1. W3MoS4Se4 [Pmm2]: PBE+D3(BJ) lattice parameter a 3.213 angstrom, lattice constant b 12.46 angstrom, c-axis lattice parameter 5.565 angstrom
2. monoclinic GaK₃O₃ [#12], Rb substitutional on K (6-fold site), site fraction 1/12: PBEsol lattice parameter a 7.140 angstrom, lattice constant b 11.01 angstrom, c-axis lattice parameter 6.453 angstrom, average distance from the dopant site to its 6 nearest neighbors 2.829 angstrom, volume change per atom 1.076 %
3. In3Ga4P7 [P1]: PBEsol lattice parameter a 3.970 angstrom, lattice constant b 6.880 angstrom, c-axis lattice parameter 11.96 angstrom
4. Mn2SiS4 olivine, Sb at the Si position (SbSi), 1 out of 4: PBEsol (remark: not the ground state) lattice parameter a 12.52 angstrom, lattice constant b 7.185 angstrom, c-axis lattice parameter 5.989 angstrom, average distance from the dopant site to its 4 nearest neighbors 2.543 angstrom, volume change per atom 0.335 %
5. ordered WS0.5Se1.5 [P3m1, No. 156]: PBE+D3(BJ) lattice parameter a 3.248 angstrom, c-axis lattice parameter 12.62 angstrom
6. Co7Cu3 [Amm2, No. 38], Ni at the Co position (NiCo) (site 6 of 7), Ni doping level: 7.14%: PBEsol lattice parameter a 4.013 angstrom, lattice constant b 2.462 angstrom, c-axis lattice parameter 21.57 angstrom, average distance from the dopant site to its 12 nearest neighbors 2.479 angstrom, volume change per atom 0.105 %
7. PbCdTe2 [R-3m, No. 166], Bi at the Pb position (BiPb), 1 out of 7: PBE lattice parameter a 4.509 angstrom, c-axis lattice parameter 21.71 angstrom, average distance from the dopant site to its 6 nearest neighbors 3.201 angstrom, volume change per atom 0.004 %
8. BiSb5Te6 [P3m1, No. 156], I at the Te position (ITe) (site 1 of 6), 1 out of 18: PBE+D3(BJ) lattice parameter a 4.351 angstrom, c-axis lattice parameter 23.29 angstrom, average distance from the dopant site to its 3 nearest neighbors 3.221 angstrom, volume change per atom 1.147 %
9. ordered Zr0.25Ti0.75Si [Pm, No. 6]: PBE lattice parameter a 5.099 angstrom, lattice constant b 3.688 angstrom, c-axis lattice parameter 6.671 angstrom
10. defect chalcopyrite HgGa2Se4 [I-4, No. 82], Sb at the Se position (SbSe), 1 out of 20: r2SCAN lattice parameter a 5.833 angstrom, c-axis lattice parameter 10.91 angstrom, average distance from the dopant site to its 3 nearest neighbors 2.646 angstrom, volume change per atom 1.359 %
11. SnSSe [P3m1, No. 156], Bi at the Sn position (BiSn) (next to 6 S), 1 out of 8: PBE+D3(BJ) lattice parameter a 3.781 angstrom, c-axis lattice parameter 11.72 angstrom, average distance from the dopant site to its 6 nearest neighbors 2.740 angstrom, volume change per atom 0.711 %
12. ordered Sn0.75Ge0.25 [P3m1, No. 156]: PBE lattice parameter a 4.537 angstrom, c-axis lattice parameter 7.485 angstrom, theoretical density 5.336 g/cc, ⟨d_NN⟩ 2.746 angstrom, smallest separation between two non-hydrogen atoms 2.705 angstrom